{"formula": "Al2Au", "sg": "Fm-3m", "case": "on the lattice of Al2Cu", "xc": "PET-OMat-S (machine-learned potential)", "G_VRH [GPa]": 12.58, "Hill-averaged Young's modulus [GPa]": 36.88, "C11 [GPa]": 200.7, "C12 [GPa]": 172.2, "C44 [GPa]": 11.56, "VRH Poisson's ratio": 0.466}
{"formula": "Ag1 Li1 Nb1 O6 Ta1", "sg": "R3", "case": "uniaxial [1-100] strain of +2%", "xc": "HSE06@PBE", "calculated min. direct gap [eV]": 4.079}
{"formula": "Au3 Pt1", "sg": "Pm-3m", "case": "lattice fixed to that of Ru3Pt", "xc": "rev-vdW-DF2", "remark": "doubtful", "DOS within ~0.2 eV of E_F [states/eV per atom]": 0.394, "mean Fermi speed [10⁵ m/s]": 7.334}
{"formula": "Ag1 Co2 Ti1", "sg": "P-6m2", "xc": "SevenNet-0 (machine-learned potential)", "lowest zone-center optical phonon frequency (negative if imaginary) [1/cm]": 68.83}